Simulation summary

We ran r2SCAN on Pt2B (P6_3/mmc, No. 194) and found that its density of electronic states g(E) within roughly 0.4 eV on either side of the Fermi level is 0.471 states/eV per atom.
We ran r2SCAN+D3(BJ) on Ca2Ga7Ge (P-4m2, No. 115) and found that its density of electronic states g(E) within roughly 0.4 eV on either side of the Fermi level is 0.238 states/eV per atom.
We ran PBEsol on Sb substituting for Se (SbSe) in Rb2CdSe2O6 (R-3m, No. 166) (1 out of 6) and found that its total magnetic moment per cell is 1 μ_B and its largest single-site spin moment (m_max) is 0.176 μ_B.
We ran r2SCAN+SOC on TaSi2 (P3_212, No. 153) and found that its density of electronic states g(E) within roughly 0.4 eV on either side of the Fermi level is 0.282 states/eV per atom.
We ran r2SCAN on neutral antisite Ag on the Rb sublattice (AgRb) in RbLiAg2Br4 (I222, No. 23) (32-atom supercell, elemental reference states) and found that its energy of formation is 3.95 eV.
When Pd substituting for Mo (PdMo) in 2H-MoSe2 (P6_3/mmc, No. 194) (1 out of 8) is calculated with r2SCAN+rVV10 (remark: doubtful: it includes the strain energy of another functional's geometry), the substitutional energy is 3.68 eV.
When Ga substituting for Pt (GaPt) (site 1 of 2) in a sheet of HfTiPt2Se8 (1 out of 4) is calculated with HSE06, the calculated max. energy gap near EF is 1.140 eV and the calculated energy gap between occupied and unoccupied states is 0.000 eV.
When KMnCl3 (P21/m) is calculated with LDA+U (remark: not the ground state), the largest single-site spin moment (m_max) is 4.717 μ_B. When KMnCl3 (orthorhombic, Pnma) is measured, the ordered moment is 3.78 μB (for Mn, 1.4 K).
When Ni substituting for Hg in HgO (P3221) (1 in 12) is calculated with r2SCAN+rVV10, the a is 3.478 Å, the cell parameter along the c axis is 8.637 Å, the ⟨d⟩ from the doped site to its 2 NNs is 1.944 Å and the relative change in volume per atom is -4.182 %.
When ThCuPO(100) (P4/nmm, No. 129) (7.7 Å thick) is calculated with r2SCAN+D4, the surface energy γ is 1.69 J m⁻².
When V2Ti2O7(010) (C2/m, No. 12) (12.8 Å thick) is calculated with r2SCAN, the mean NN distance is 1.836 Å, the slab thickness between the outermost nuclei is 11.97 Å and the minimum interatomic distance is 1.781 Å.
When the (100) surface of Cs2SrSn2S4 (C2/m) (7.9 Å film) is calculated with HSE06, the E_vac − E_CBM is 2.72 eV.
When Al substituting for Ga (AlGa) in Hf4FeGa (P4/mcc, No. 124) (1 out of 4) is calculated with r2SCAN, the density of electronic states g(E) within roughly 0.4 eV on either side of the Fermi level is 0.957 states/eV per atom.
When Y5HfN6 (C2/m, No. 12) is calculated with PBEsol, the cell volume per atom is 13.7 Å³ per atom.
We ran r2SCAN+D3(BJ)-ATM on Cd3Zn2Te5 (I-4m2, No. 119) and found that its conduction-band effective mass is 0.10 m₀.
When neutral antisite Rb on the Au sublattice (RbAu) in RbK3Au2P2 (Pm, No. 6) (supercell of 32 atoms) is calculated with revPBE0, the calculated max. energy gap near EF is 2.013 eV and the calculated energy gap between occupied and unoccupied states is 2.013 eV.
We ran HISS on the (110) surface of ZrNH (F-43m) (8.8 Å film) and found that its E_vac − E_CBM is 2.45 eV.
When Hf4FeSi (P4/mcc, No. 124) is calculated with SevenNet-l3i5 (machine-learned potential), the enthalpy of formation is -0.46 eV/atom.
When AuZn2Ga(110) (P4/mmm, No. 123) (7.4 Å thick) is calculated with r2SCAN, the mean NN distance is 2.582 Å, the slab thickness between the outermost nuclei is 5.084 Å and the minimum interatomic distance is 2.567 Å.
We ran PBEsol on CaZnGa3(100) (I-4m2, No. 119) (6.2 Å thick) and found that its work function φ is 4.01 eV.
We ran SOGGA on Ca5AuSi2 (Fmmm, No. 69) (remark: doubtful: the average over energy may be far from the value at the Fermi level itself, and can even change the other way) and found that its density of electronic states g(E) within roughly 0.4 eV on either side of the Fermi level is 0.582 states/eV per atom.
When Mg substituting for Si in Pt2Si (I4/mmm) (1 in 8) is calculated with r2SCAN, the a is 4.038 Å, the cell parameter along the c axis is 5.711 Å, the ⟨d⟩ from the doped site to its 8 NNs is 2.552 Å and the relative change in volume per atom is 0.493 %.
When SrYZn2Ga2 (P-3m1) is calculated with r2SCAN, the density of electronic states g(E) within roughly 0.2 eV on either side of the Fermi level is 0.356 states/eV per atom.
When an isolated sheet of CdI2 (R-3m, No. 166) (4L) is calculated with HISS, the E_vac − E_CBM is 3.61 eV.
We ran MACE-MPA-0 (machine-learned potential) on a neutral vacancy on the B sublattice (VB) (site 2 of 2) in NpB6 (P4/mmm, No. 123) (B-rich limit, 28-atom supercell) and found that its energy of formation is 1.44 eV.
We ran r2SCAN on La substituting for Sr (LaSr) (site 2 of 2) in Sr3ScFe2O9 (P-3m1, No. 164) (1 out of 9) (remark: doubtful) and found that its substitutional energy is -2.97 eV.
When a neutral O vacancy (1-fold site) in CoRe2O8 (P-3) (33-atom cell, from the pure elements) is calculated with r2SCAN+rVV10, the energy of formation is 3.43 eV.
We ran PBEsol on AgAsO2 (C2, No. 5) and found that its enthalpy of formation is -0.83 eV/atom.
We ran LDA on Y3Pd12Ag (P4/mmm) and found that its density of electronic states g(E) within roughly 0.4 eV on either side of the Fermi level is 0.731 states/eV per atom.
We ran N12 on the (110) surface of Sr3MgIn2 (P4/mmm) (5.7 Å film) and found that its calculated band-gap energy is 0.00 eV.
When neutral antisite S on the Se sublattice (SSe) in a sheet of Sn3S4Se2 (supercell of 36 atoms) is calculated with PBEsol (remark: doubtful), the ionization energy is 6.32 eV.
We ran MS1 on Cs2CaCd2S4(010) (C2/m, No. 12) (4.2 Å thick) and found that its calculated minimum direct band gap is 2.311 eV.